Calculated properties

- diamond cubic Si (Fd-3m), interstitial Si, charge +1, spin 1/2, about C3v symmetry, nucleus: Si with 4 Si at 2.38 to 2.39 Å, 2.79 Å from the atom with the most spin: DD-PBE0 on HSE06 geometries (remark: this charge is never the stable one; the isotropic part lacks core polarization) ²⁹Si a_iso -93.1 MHz, anisotropic HF interaction constant b for ²⁹Si (defined by A∥ = a + 2b) 0.24 MHz